## tungsten carbide (WC) (space group P-6m2), one added atom of platinum, having replaced one C by kick-out, that C pushed off its site
r2SCAN results
Bader charge of Pt: -0.78 e
magnetic moment of Pt: 0 μB
relaxation volume: 21.1 Å³
shortest Pt-C distance: 1.99 Å
shortest Pt-W distance: 2.37 Å

## Mo2N (space group I41/amd), interstitial Pt
r2SCAN results
Bader charge of Pt: -0.97 e
magnetic moment of Pt: 0 μB
relaxation volume: 21.9 Å³
shortest Pt-Mo distance: 2.37 Å
shortest Pt-N distance: 2.83 Å

## Ti2AlC (space group P63/mmc), Pt migration by the interstitial mechanism
r2SCAN results
Bader charge of Pt (in the lowest state): -3.51 e
magnetic moment of Pt (in the lowest state): 0 μB
relaxation volume (in the lowest state): 13.5 Å³
shortest Pt-Al distance (in the lowest state): 2.31 Å
shortest Pt-Ti distance (in the lowest state): 2.85 Å

## Ru2Al3 intermetallic (space group I4/mmm), vacancy-mediated platinum diffusion, Pt substituting for Al together with an Al vacancy as the initial state, whose lowest-energy solute-vacancy complex places Pt on an Ru site
r2SCAN results
Bader charge of Pt (in the lowest state): -2.27 e
magnetic moment of Pt (in the lowest state): 0.01 μB
relaxation volume (in the lowest state): -6.2 Å³
shortest Pt-Al distance (in the lowest state): 2.57 Å
shortest Pt-Ru distance (in the lowest state): 2.77 Å

## rhodium metal (Rh) (space group Fm-3m), decohesion at a (111) layer of platinum atoms substituting for rhodium, Pt at the cleaved surface after relaxation, Pt areal density 4.0 nm⁻², i.e. 1 per 4 in-plane primitive cells, uncharged cell, interlayer spacing 2.19 Å at the cut
r2SCAN results
remark: r2SCAN probably overstates the clean faces' magnetism
Bader charge of Pt: -0.35 e
shortest Pt-Rh distance: 2.688 Å
height of Pt above the outermost host atom: 0.07 Å

## bare Pt(111) surface, surface Pt atom (bonded to H and 9 Pt; level with the adsorbate-free surface's top heavy atom; one of 5 alike) beside reacted AsH3 (split into As (on Pt) and 3 × H (on Pt)), adsorbed at an areal density of 0.94/nm²
r2SCAN on r2SCAN+rVV10 geometries results
remark: other products may be lower
Bader charge of Pt (ground state): -0.03 e
Bader charge of Pt (with the core hole, counting its charge): 0.03 e
range of the initial-state Pt 4f7/2 shifts over the like atoms (highest less lowest): 0.10 eV

## interstitial Pt in amorphous W2C, largest interstitial voids as initial sites, relaxed, arithmetic mean over sites
r2SCAN results
remark: a learned potential made the glass
Bader charge of Pt (at the easiest hop's saddle): -0.87 e
Bader volume of Pt (at the easiest hop's saddle): 17.8 Å³
magnetic moment of Pt (at the easiest hop's saddle): 0 μB
distance from Pt to its nearest atom (at the easiest hop's saddle): 2.22 Å

## molybdenum (Mo) (space group Im-3m), decohesion at a (100) layer of platinum atoms substituting for molybdenum, Pt at the cleaved surface after relaxation, Pt areal density 2.52 nm⁻², i.e. 1 per 4 in-plane primitive cells, uncharged cell, interlayer spacing 1.58 Å at the cut
r2SCAN results
remark: r2SCAN probably overstates the clean faces' magnetism
Bader charge of Pt: -1.13 e
shortest Pt-Mo distance: 2.653 Å
height of Pt above the outermost host atom: 0.01 Å